NdPtSb (space group P6_3mc) was studied in DFT-r2SCAN, where its bulk modulus B equals 96 GPa.
Within r2SCAN+rVV10, CsKBa4O5 (space group P2/m) is found to have a bulk modulus B of 33 GPa.
EuAg12Cd5Sn5SiTe12Se12 (space group C2) was studied in r2SCAN+rVV10, where its bulk modulus B equals 42 GPa.
Within DFT-r2SCAN, RbTa8B2Te8 (space group Cm) is found to have a bulk modulus B of 21 GPa.
wurtzite AlAs (space group P63mc) was studied in r2SCAN+rVV10, where its vertical energy gap from the conduction band edge to the next band up equals 0.36 eV, its closest approach in energy of the top valence band to the next lower band around the VBM equals 0.00 eV, its smallest principal effective mass of holes equals 0.71 mₑ, its maximum eigenvalue of the hole effective-mass tensor equals 1.12 mₑ, its depth of the highest opposite-spin valence state below the valence band maximum equals 0.00 eV and its energy separation between the highest and second-highest valence bands at the VBM k-point equals 0.00 eV.
Within DFT-r2SCAN, interstitial H in NiPd2Pt2 (space group P4/mmm) is found to have a single-atom hydrogen binding energy in the host of 0.03 eV, a volume change on inserting one H atom of 3.6 Å^3, a net spin moment change of the simulation cell after inserting one hydrogen atom of -0.87 μB and a net magnetic moment reduction caused by one added H atom of 0.87 μB.
Within r2SCAN+rVV10, In31MoSe40S8 (space group P1) is found to have an atomic volume of 25.0 Å³ per atom.
Bi2O3 (space group P4_2/n) was studied in DFT-r2SCAN, where its magnetization M equals 0.00 Bohr magnetons per atom.